DFT results

TiPtTe4 (P2/m, No. 10) | r2SCAN+D3(BJ) | shortest center-to-vertex distance in the Pt coordination polyhedron 2.694 Å | longest center-to-vertex distance in the Pt coordination polyhedron 2.742 Å